{"compound": "nitrogen incorporated in place of oxygen in an amorphous In-Zn-O network (In-to-Zn ratio of 1 to 1)", "system": "former O site (originally 3 × Zn at 1.97/1.98/2.02 Å, 1 × In at 2.21 Å), E_F at CB edge, vs. 1/2 N2 and 1/2 O2", "method": "HISS", "remark": "a learned potential made the glass; not checked against measurements, and a related check on crystals missed; one site in one model", "formation energy in charge state +1 [eV]": 5.80, "formation energy in charge state -1 [eV]": 3.93}
{"compound": "In-Ga-Zn oxide (amorphous, 2:3:1 metal atomic ratio)", "system": "Zn atom (bonded to 4 O; 3.92 Å from the defect) at an O vacancy holding one H (charge -1; as H on metal; the missing O was bonded to 1 In, 2 Ga and 1 Zn; nearest metals Zn at 1.5 Å, Ga at 1.8 Å, Ga at 2.1 Å, Zn at 2.6 Å and In at 3.6 Å)", "method": "r2SCAN", "remark": "such values missed their lab check; a learned potential made the glass; metals trap two of the electrons, and in HSE06 such forms are almost never as stable as charge +1", "⁶⁷Zn quadrupole coupling C_Q (eQV_zz/h) [MHz]": 17.8, "electric field gradient asymmetry parameter": 0.73}
{"compound": "Si3Ge (P-4m2) with Ga on 4.17% of the Si sites (1.5×10²¹ cm⁻³)", "system": "ordered alloy, periodic array of neutral dopants, site beside 2 Si and 2 Ge, at the undoped r2SCAN lattice, site symmetry mm2", "method": "r2SCAN", "remark": "not checked against measurements; another form is close in energy, and other methods may prefer it", "Δc/c upon cell relaxation [%]": 0.155, "stress-free strain perpendicular to c [%]": 0.124, "(Δa/a)/N_dopant [Å^3]": 0.89, "calculated band gap change due to dopant-induced lattice strain alone [eV]": 0.007}
{"compound": "freestanding HfO2 membrane with (100) faces and 6 cation layers, derived from the centrosymmetric Pbcn polymorph", "system": "indexed using lattice parameters 4.9, 5.7 and 5.2 Å, applied biaxial strain of +3%, nothing adsorbed", "method": "HSE06 on r²SCAN+rVV10 geometries", "remark": "this method missed its lab check; the k-mesh can miss a band edge", "ionisation potential from the bulk valence band maximum averaged over the two faces [eV]": 8.83}
{"compound": "alpha-Al2O3", "space_group": "R-3c", "system": "Fe on Al's site, charge 0, spin 5/2, about C3 symmetry, nucleus: Al with 6 O at 1.85 to 1.97 Å, 2.82 Å from the atom with the most spin, mean of 3 alike", "method": "PBEsol on HSE06 geometries", "remark": "the isotropic part lacks core polarization", "isotropic hyperfine parameter a for ²⁷Al [MHz]": 1.06, "b(²⁷Al) = (A_∥ − A_iso)/2 [MHz]": 0.84}
{"compound": "a single Mo adatom on W(110) with Au in a quarter of its top layer", "method": "r²SCAN+rVV10", "remark": "this method missed its lab check on metal adatoms; the added element's arrangement is assumed", "E_ads (vs. isolated atom, negative = bound) [eV]": -5.153}
{"compound": "wurtzite GaN", "system": "hydrogen-scandium pair (H_i–Sc_Ga), charge -1, Cs symmetry, local vibrational mode: the highest of 4, mainly a stretch of Sc-H", "method": "r2SCAN", "Δω_harm (H→D at the defect) [cm^-1]": -467.2, "ν(H)/ν(D) (harmonic, H → D at the defect)": 1.398}
{"compound": "SiH(NMe2)3 adsorbed on bare bixbyite Y2O3(111)", "system": "coverage 0.52 per nm², reacted: split into SiC6H18N3 (on O and Y) and H (on Y), 1 Si-H bond opened", "method": "RPBE-D3//r²SCAN+rVV10", "remark": "not checked against measurements; other products may be lower", "reactive adsorption energy from the gas (negative if exothermic) [eV]": -2.10}
{"compound": "beta-Si3N4", "space_group": "P6_3/m", "system": "palladium at the silicon position, M_tot = 3 μ_B at q = -1, M_tot = 2 μ_B at q = -2", "method": "r2SCAN", "remark": "the spin is unsure; this method missed its lab check", "trap level E_t − E_v (-1/-2) [eV]": 2.25, "trap depth E_c − E_t (-1/-2) [eV]": 2.74}
{"compound": "vacancy-compensated Ba-doped Pca2₁ ZrO2, Ba on 3.12% of cation sites and vacancies on 1.56% of O sites", "system": "+1% biaxially strained (001) film, disorder represented by a single Zr31BaO63 SQS, concerted polarization flip along the tetragonal pathway", "method": "HSE06 on r²SCAN+rVV10 geometries", "remark": "not checked against measurements; the tetragonal structure is no minimum here, so the path may pass by others", "activation barrier for ferroelectric switching [meV per formula unit]": 39.0}
{"compound": "amorphous oxide of In and Zn in the atomic ratio 1:3", "system": "In atom (bonded to 5 O; to 6 O without the defect; 2.62 Å from the defect) at an O vacancy holding two H (charge +2; as one H on metal and a hydroxyl; the missing O was bonded to 2 In and 2 Zn; nearest metals Zn at 1.8 Å, Zn at 2.3 Å, In at 2.5 Å, In at 2.6 Å and Zn at 2.8 Å)", "method": "r2SCAN", "remark": "not checked against measurements; a learned potential made the glass; without the cell's charged background, about 0.2 eV higher per unit of positive charge; with the core hole its sign may differ", "initial-state In 1s core-level binding energy shift relative to the In average in the defect-free film [eV]": -0.23, "In 1s binding energy shift in the initial-state approximation, relative to the same atom without the defect [eV]": 0.16}
{"compound": "unimolecular decomposition AsBr⁻ → As⁻ + Br in vacuum", "method": "ωB97M-V//ωB97X-D3(BJ)", "remark": "not checked against measurements", "energy change on dissociation at 0 K [eV]": 3.17}
{"compound": "amorphous InGaZnO4 (cooled at 270 K/ps)", "system": "O atom (neighbours Ga at 1.84 Å (which has 4 O), In at 2.05 Å (4 O), In at 2.20 Å (6 O)), defect-free, quenched sample 2, 1 eV broadening, energy scale calibrated to ZnO's measured peak", "method": "LAK with a full core hole on r²SCAN geometries", "remark": "not checked against measurements; a learned potential made the glass", "oxygen K-edge photoabsorption cross section at peak 1 of 3 [Mb]": 1.02, "X-ray absorption cross-section σ at the 2nd of 3 O K-edge peaks [Mb]": 0.73, "O K-edge XANES intensity at the top of peak 3 of 3 (as a cross section) [Mb]": 0.37}
{"compound": "Cl-atom loss on electron ionization of gaseous CHClI (products: CHI⁺ + Cl + 2 e⁻)", "method": "PBE0-D3(BJ)//ωB97X-D3(BJ)", "remark": "not checked against measurements", "thermochemical onset at 0 K [eV]": 12.45}
{"compound": "Ga2O3 (amorphous)", "system": "O atom (bonded to 3 Ga; 3.81 Å from the defect) at an O vacancy (charge +2; the missing O was bonded to 3 Ga; nearest metals Ga at 2.1 Å, Ga at 2.4 Å, Ga at 3.0 Å, Ga at 3.2 Å and Ga at 3.5 Å)", "method": "HSE06 on r²SCAN geometries", "remark": "such values missed their lab check; a learned potential made the glass; the structure isn't a minimum in HSE06; includes a lasting rearrangement of the glass", "¹⁷O QCC (C_Q) [MHz]": 6.27}
{"compound": "dipolar dissociation (DD) channel e⁻ + CHFBrI → F⁻ + [CHBrI]⁺ + e⁻ (gas phase)", "method": "CCSD(T)//ωB97X-D3(BJ)", "remark": "not checked against measurements", "thermochemical onset at 0 K [eV]": 9.03}